Simulation summary

Q: What does WC+SOC give for AuIn2 in Fm-3m, #225 (biaxial ε∥ = +1%, (111) plane)?
A: The electronic DOS in a window of about ±0.2 eV centered on the Fermi energy is 0.352 states/eV per atom and the mean magnitude of the group velocity on the Fermi surface is 10.99 10⁵ m/s.

Task: estimate the r2SCAN result for HfNi2Ga in Fm-3m, #225 (using the TaNi2Ga cell parameters).
Answer: electronic DOS in a window of about ±0.2 eV centered on the Fermi energy 0.643 states/eV per atom, mean magnitude of the group velocity on the Fermi surface 3.758 10⁵ m/s and highest spin moment of any atom 0.000 μ_B

Task: estimate the PBEsol result for γ-titanium aluminide in P4/mmm, #123.
Answer: electronic DOS in a window of about ±0.2 eV centered on the Fermi energy 0.896 states/eV per atom, mean magnitude of the group velocity on the Fermi surface 3.742 10⁵ m/s, ħω_p (directional average) 4.940 eV, basal-plane Drude plasma energy ħω_p 5.130 eV, intraband plasma frequency ωp (E ∥ c) 4.537 eV and direction-averaged ρλ 8.622 10⁻¹⁶ Ω m²

Q: What does PBEsol give for rock-salt niobium(IV) carbide in Fm-3m, #225 (P = 3 GPa)?
A: The electronic DOS in a window of about ±0.2 eV centered on the Fermi energy is 0.357 states/eV per atom, the mean magnitude of the group velocity on the Fermi surface is 8.252 10⁵ m/s, the ħω_p (directional average) is 7.638 eV and the direction-averaged ρλ is 7.020 10⁻¹⁶ Ω m².

Task: estimate the r2SCAN result for rock-salt scandium monosulfide in Fm-3m, #225 (+1.5% axial strain in the [110] direction).
Answer: electronic DOS in a window of about ±0.2 eV centered on the Fermi energy 0.517 states/eV per atom, mean magnitude of the group velocity on the Fermi surface 7.382 10⁵ m/s, strain energy 1.604 meV atom⁻¹ and uniaxial normal stress (compression negative) 1.893 GPa

Task: estimate the PBEsol result for MoTaW2 in P4/mmm, #123.
Answer: electronic DOS in a window of about ±0.2 eV centered on the Fermi energy 0.379 states/eV per atom, mean magnitude of the group velocity on the Fermi surface 7.887 10⁵ m/s, arithmetic mean of the Voigt and Reuss shear moduli 127.2 GPa, isotropic Young's modulus in the Voigt–Reuss–Hill (VRH) scheme 331.9 GPa, C11 447.5 GPa and C12 222.6 GPa

Q: What does LAK give for Zr3WN4 in Pm-3m, #221?
A: The electronic DOS in a window of about ±0.2 eV centered on the Fermi energy is 0.464 states/eV per atom.

Q: What does LDA give for HfZrBSi in P4/mmm, #123 (using the HfZrCSi cell parameters)?
A: The electronic DOS in a window of about ±0.2 eV centered on the Fermi energy is 0.359 states/eV per atom and the mean magnitude of the group velocity on the Fermi surface is 7.098 10⁵ m/s.